First-principles data

Cu2O(100) with 5.6 bridging OH per nm² (a model of copper's native oxide) versus amorphous SiO2 with 4.1 OH per nm², initial uptake of (ethylcyclopentadienyl)(pyrrolyl)ruthenium with no inhibitor, precursor at 10 Pa; transition-state theory on HSE06-D3(BJ)//r²SCAN+rVV10 (no better than guessing on published processes) (remark: r2SCAN+rVV10 missed its lab check on sticking probabilities; first steps on ideal surfaces, not a film's selectivity; one patch of a glass that a learned potential made; the slab has a lower form; this approach missed its lab check on selectivity; uptake on SiO2 is rough; uptake on oxidised Cu may be too high); decimal log of the ratio of uptake rates on oxidized Cu and on SiO2 at 350 °C: -4.2